Calculated properties

Si, substitutional germanium dopant neighboring a substitutional selenium dopant, charge +1, spin 1/2, about C3v symmetry, nucleus: Si with 3 Si at 2.34 to 2.35 Å and 1 Se at 2.51 Å, 4.21 Å from the atom with the most spin, mean of 3 alike by DD-PBE0 on HSE06 geometries (remark: probably depends on the cell's size; the isotropic part lacks core polarization) => A_iso(²⁹Si) -15.7 MHz, ²⁹Si dipolar hyperfine coupling T (A∥ = a_iso + 2T) -10.8 MHz
4H-CSi, fluorine dopant on a carbon site neighboring a vanadium dopant on a silicon site, 4H polytype, charge +1, spin 3/2, on the hexagonal site of C and the quasi-cubic site of Si, about C1 symmetry, nucleus: Si with 4 C at 1.87 to 1.89 Å, 5.31 Å from the atom with the most spin by DD-PBE0 on HSE06 geometries (remark: this charge is never the stable one; a state with opposed spins is lower; the ground state is unsure; the isotropic part lacks core polarization) => A_iso(²⁹Si) -14.4 MHz, ²⁹Si dipolar hyperfine coupling T (A∥ = a_iso + 2T) -1.15 MHz
zinc-blende SiGe (F-43m), Cd on Si's site, an ordered alloy, charge 0, spin 1, about C3v symmetry, nucleus: Si with 4 Ge at 2.37 to 2.41 Å, 4.79 Å from the atom with the most spin, mean of 3 alike by DD-PBE0 on HSE06 geometries (remark: the ground state is unsure; probably depends on the cell's size; the isotropic part lacks core polarization) => A_iso(²⁹Si) -1.47 MHz, ²⁹Si dipolar hyperfine coupling T (A∥ = a_iso + 2T) -1.01 MHz
beta-N4Si3 (P6_3/m, No. 176), vanadium dopant on a silicon site, charge -2, spin 3/2, about Cs symmetry, nucleus: Si with 4 N at 1.65 to 1.77 Å, 3.0 Å from the atom with the most spin, mean of 2 alike by PBEsol on HSE06 geometries (remark: the isotropic part lacks core polarization) => A_iso(²⁹Si) -14.4 MHz, ²⁹Si dipolar hyperfine coupling T (A∥ = a_iso + 2T) -0.68 MHz